DFT results

At the r2SCAN+rVV10 level, antimony tribromide in P63/mcm, No. 193 shows a quadrupole coupling eQV_zz of ¹²¹Sb of 1.49 mm/s.